Calculated properties

| Crystal | Theory | Result |
|---|---|---|
| I4/mmm SrGa4(112) on P4mm BaTiO3(100) | r2SCAN+rVV10 | shortest film–substrate distance 1.97 Å; interfacial dipole energy -0.452 eV |
| BaMgF$_{4}$ (010) [Cmc2$_{1}$] with a FeRh (110) [Pm-3m] overlayer | r2SCAN+rVV10 | shortest film–substrate distance 2.11 Å; interfacial dipole energy 1.66 eV |
| I4/mcm Ta2B(101) on R-3m Bi2Se3(0001) | r2SCAN+rVV10 | shortest film–substrate distance 2.50 Å; interfacial dipole energy -1.56 eV |
| CuBS$_{2}$ (103) [I-42d] with a Co (111) [Fm-3m] overlayer | r2SCAN+rVV10 | shortest film–substrate distance 2.17 Å; interfacial dipole energy 0.558 eV |
| ZnGeP$_{2}$ (110) [I-42d] with a Co$_{2}$AlSi$_{2}$ (11-20) [P-3m1] overlayer | r2SCAN+rVV10 | shortest film–substrate distance 2.24 Å; interfacial dipole energy 0.133 eV |
| Si (111) [Fd-3m] with a SrY$_{2}$O$_{4}$ (100) [Pnma] overlayer, coincidence cell 2 | r2SCAN+rVV10 | shortest film–substrate distance 1.70 Å |
| SrTe (100) [Fm-3m] with a Mo (100) [Im-3m] overlayer | r2SCAN+rVV10 | shortest film–substrate distance 2.79 Å; interfacial dipole energy 1.37 eV |
| LaTaO$_{4}$ (001) [P2$_{1}$/c] with a Ti$_{2}$InN (0001) [P6$_{3}$/mmc] overlayer | r2SCAN+rVV10 | shortest film–substrate distance 1.94 Å; interfacial dipole energy 2.02 eV |
| CuInS$_{2}$ (103) [I-42d] with a TaO$_{2}$ (100) [P4$_{2}$/mnm] overlayer | r2SCAN+rVV10 | shortest film–substrate distance 2.18 Å; interfacial dipole energy -0.213 eV |
| MgTe$_{2}$O$_{5}$ (110) [Pbcn] with a NbN (100) [Fm-3m] overlayer | r2SCAN+rVV10 | shortest film–substrate distance 2.14 Å; interfacial dipole energy -1.72 eV |
| SrBi$_{2}$Ta$_{2}$O$_{9}$ (100) [Cmc2$_{1}$] with a TiAl$_{3}$ (001) [I4/mmm] overlayer | r2SCAN+rVV10 | shortest film–substrate distance 1.77 Å; interfacial dipole energy 1.57 eV |
| Bi$_{2}$Te$_{2}$S (0001) [R-3m] with a CrB (021) [Cmcm] overlayer, coincidence cell 2 | r2SCAN+rVV10 | shortest film–substrate distance 2.51 Å; interfacial dipole energy 0.263 eV |